Simulation summary

optB88-vdW run on MnNiTi2O6 (R3) (remark: not the ground state; doubtful: it includes the strain energy of another functional's geometry) finished: ΔH_mix relative to MnTiO3 (R3c) and NiTiO3 (R3c) = 10.29 meV atom⁻¹